* Nb2TaTiC4 (space group P2/m): r2SCAN unscreened plasma energy of free electrons 6.49 eV, least unscreened plasma energy over polarisations 6.26 eV, lowest plasmon 23.12 eV, plasmonic quality −ε1/ε2 at 633 nm 0.02, sunlight absorbed by an opaque piece 42 %, daylight through a 10 nm film 45 %
* antiperovskite manganese copper nitride: r2SCAN unscreened plasma energy of free electrons 3.21 eV, lowest plasmon 13.39 eV, sunlight absorbed by an opaque piece 54 %, daylight through a 10 nm film 27 %, mean interband ε2 from 800 to 2500 nm 17